Computed values

wurtz-stannite HgCu2SiS4, Re_Hg defect, substituted fraction x = 1/4 by HLE17 => cell spin magnetic moment 1.002 Bohr magnetons, maximum local spin moment 0.616 Bohr magnetons